Within DFT (PBEsol), the band of the Ge-H stretch of GeH2 bonded to two Si (the higher in wavenumber of 2 such; one mode per cell) at the reacting site before the step Cl* + H* → HCl(g) (with one atom from each of two neighbouring top atoms that aren't dimerised (SiH-Cl and GeH-H); each site atom also has an outer H) on otherwise H-passivated Si(001)-(2×1) surface (2.4 nm² supercell) (remark: not checked against measurements) is found to have an integrated IR absorption intensity per cell, polarised along the surface normal of 2.8 km/mol.
The band of the antisymmetric C-H stretch of CH3 bonded to Si (4 modes per cell) at the reacting site before the step O-H* + O-SiMe2(NMe2)* → (O)2SiMe2* + HNMe2 (earlier: SiMe2(NMe2)2 binds at O-H and loses NMe2 as HNMe2) on amorphous SiO2 surface model (OH coverage = 4.1 nm⁻²) (1.5 nm² supercell) was studied in r2SCAN+rVV10 (remark: not checked against measurements; one small patch, and a learned potential made the glass), where its integrated IR absorption intensity per cell, polarised along the surface normal equals 12 km/mol.